anatase titania in I41/amd, No. 141, (100) plane strained biaxially by -1.5% by LDA+U => calculated band-gap energy 2.6 eV [experiment: unstrained TiO2 (anatase, I41/amd): band gap = 3.3 eV (approximate value)]
orthorhombic TaNbO5 in Amm2, No. 38 by DFT-PBE (remark: doubtful: the cells may differ in a second way, such as a distortion that only some of them made, so their differences needn't come from the stated change) => calculated band-gap energy 1.6 eV
rhombohedral Sb2STe2 in R3m, No. 160, (0001) plane strained biaxially by +1.5% by DFT (LDA) => calculated band-gap energy 0.3 eV
monoclinic ordered Ga0.5Al0.5BN2 in Cm, No. 8 by r²SCAN+rVV10 => calculated band-gap energy 4.4 eV
hexagonal ordered W0.8Mo0.2N in P-6m2, No. 187, under uniaxial strain of +1% in the [0001] direction, other dimensions fixed by optB88-vdW => calculated band-gap energy 0.0 eV
rhombohedral BaGeCO in R3m, No. 160 by DFT-PBEsol => calculated band-gap energy 0.0 eV
tetragonal ordered Mg0.5Zn0.5Se in P-4m2, No. 115, (100)-plane biaxial strain: +1%, cell clamped out of plane by HSE06@PBE => calculated band-gap energy 2.5 eV
tetragonal LN in P4mm, No. 99 by DFT-HSE06 => calculated band-gap energy 3.3 eV [experiment: LiNbO3 (R3c): optical gap = 3.8 eV (optical absorption)]